DFT results

Within r2SCAN, a CaNi₂P₂(100) slab [I4/mmm, #139] (5.8-Å-thick slab) (remark: doubtful: it includes the strain energy of another functional's geometry) is found to have a surface energy of 1.30 J m⁻². Within PBEsol, the (100) surface of stannite Cu2CdGeSe4 [I-42m] (11.5 Å film) is found to have a surface energy of 0.68 J m⁻². Within PET-OMat-S (machine-learned potential), an YNi₂Si₂(100) slab [I4/mmm, #139] (7.8-Å-thick slab) is found to have a surface energy of 1.66 J m⁻². Within PBEsol, a RuCuAl₄(101) slab [P4/mmm, #123] (13.4-Å-thick slab) is found to have a surface energy of 1.35 J m⁻². The (0001) surface plane of quartz (silicon(IV) oxide) [P3₂21, #154] (7.3-Å-thick slab) was studied in r2SCAN (remark: doubtful: it includes the strain energy of another functional's geometry), where its surface energy equals 2.58 J m⁻². Experimentally, SiO2 (quartz, P3121) has a mean surface energy of 0.78 J/m² (powder). The (001) surface of Ni [Fm-3m] (10.4 Å film) was studied in MEAM (force field), where its surface energy equals 1.94 J m⁻². In experiments on Ni (Fm-3m), the mean surface energy is 1.73 J/m². Within PBE, the (110) surface of Na2BrF [P4/mmm] (5.6 Å film) is found to have a surface energy of 0.00 J m⁻². Within MACE-MPA-0 (machine-learned potential), a Pb₄SnSe₃Te₂(112̄0) slab [R3m, #160] (4.5-Å-thick slab) is found to have a surface energy of 0.14 J m⁻². The (0001) surface of beta-Si3N4 [P63/m] (5.9 Å film) was studied in LDA (remark: doubtful: it includes the strain energy of another functional's geometry), where its surface energy equals 2.97 J m⁻². Experiment gives Si3N4 (phase not stated) a mean surface energy of 1.8 J/m² (clean powder surface). The (010) surface of TiTaCoAl3 [Amm2] (3.8 Å film) was studied in MACE-MPA-0 (machine-learned potential), where its surface energy equals 1.65 J m⁻². Within PET-OMAD-S (machine-learned potential), the (001) surface plane of ZrSi₂ (zirconium disilicide) [Fddd, #70] (8.9-Å-thick slab) is found to have a surface energy of 1.71 J m⁻². Within EAM (force field), a Ni₂Al₅(112̄0) slab [R3̄m, #166] (7.1-Å-thick slab) is found to have a surface energy of 1.35 J m⁻². Within LDA, the (112̄0) surface plane of CuCrS₂ (copper chromium disulfide) [R3m, #160] (3.5-Å-thick slab) (remark: doubtful: it includes the strain energy of another functional's geometry) is found to have a surface energy of 0.68 J m⁻². Within PET-OMat-S (machine-learned potential), a Ti₂NbN₃(001) slab [I4/mmm, #139] (6.5-Å-thick slab) is found to have a surface energy of 1.15 J m⁻². Within PBE, a MoPt2-type VPt₂(110) slab (8.9-Å-thick slab) is found to have a surface energy of 1.99 J m⁻². The (010) surface of Ag4SeTe [Pc] (8.7 Å film) was studied in r2SCAN, where its surface energy equals 0.41 J m⁻². a beta-elemental tin(110) slab (8.4-Å-thick slab) was studied in PBEsol (remark: doubtful: it includes the strain energy of another functional's geometry), where its surface energy equals 0.60 J m⁻². Experiment gives Sn (I41/amd) a mean surface energy of 0.673 J/m² (at melting point, in vacuum, zero creep). Within PBE, a Hf₂S₃O(001) slab [P2₁, #4] (19.7-Å-thick slab) is found to have a surface energy of 0.68 J m⁻². Within r2SCAN, a Zr₂NbMoC₄(010) slab [C2/m, #12] (6.4-Å-thick slab) (remark: doubtful: it includes the strain energy of another functional's geometry) is found to have a surface energy of 2.96 J m⁻². a Li₂PdO₂(010) slab [Immm, #71] (5.7-Å-thick slab) was studied in PBEsol (remark: doubtful: it includes the strain energy of another functional's geometry), where its surface energy equals 0.70 J m⁻². The (10-10) surface of wurtzite AlAs [P63mc] (6.9 Å film) was studied in PBEsol, where its surface energy equals 0.70 J m⁻². a LaIn₃(111) slab [Pm3̄m, #221] (11.1-Å-thick slab) was studied in PBEsol (remark: doubtful: it includes the strain energy of another functional's geometry), where its surface energy equals 0.84 J m⁻². Within r2SCAN, a NiAs-type chromium(II) telluride(112̄0) slab (8.1-Å-thick slab) (remark: doubtful: it includes the strain energy of another functional's geometry) is found to have a surface energy of 0.44 J m⁻². Within PET-MAD-S 1.6 (machine-learned potential), a LuZrAu₄(100) slab [C2/m, #12] (4.4-Å-thick slab) is found to have a surface energy of 1.40 J m⁻². Within SCAN, the (100) surface plane of Li₂CaSiO₄ (lithium calcium orthosilicate) [I4̄2m, #121] (12.6-Å-thick slab) (remark: doubtful: it includes the strain energy of another functional's geometry) is found to have a surface energy of 1.22 J m⁻². Within PBEsol, a TiNbC₂(112̄0) slab [R3̄m, #166] (7.7-Å-thick slab) is found to have a surface energy of 3.68 J m⁻². Within PBE, a HfTa₂C₃(001) slab [Immm, #71] (9.6-Å-thick slab) is found to have a surface energy of 3.64 J m⁻². an AuAgSn₂(101̄0) slab [P3̄m1, #164] (14.9-Å-thick slab) was studied in PBEsol (remark: doubtful: it includes the strain energy of another functional's geometry), where its surface energy equals 0.76 J m⁻². an IrNi₂Cu(110) slab [Pmmm, #47] (8.4-Å-thick slab) was studied in PET-OMat-S (machine-learned potential), where its surface energy equals 1.92 J m⁻². The (100) surface plane of HfO₂ (hafnium dioxide) [P4₂/nmc, #137] (7.1-Å-thick slab) was studied in PBE (remark: doubtful: it includes the strain energy of another functional's geometry), where its surface energy equals 0.97 J m⁻². a GaAlP₂(100) slab [P4̄m2, #115] (17.5-Å-thick slab) was studied in PET-OMat-S (machine-learned potential), where its surface energy equals 0.82 J m⁻². a MoAl₅(101̄0) slab [P6₃22, #182] (12.8-Å-thick slab) was studied in r2SCAN (remark: doubtful: it includes the strain energy of another functional's geometry), where its surface energy equals 2.07 J m⁻².